Simulation summary

gaseous RhCp(CO)(py), py: pyridine
functional: PBE0-D3(BJ)
shortest Rh-C distance (centre to ligand): 1.812 Å
longest Rh-C distance (centre to ligand): 2.318 Å
Rh-N distance (centre to ligand): 2.069 Å
intrinsic atomic orbital charge on the central Rh: 0.49 e
Bader charge on the central Rh: 0.46 e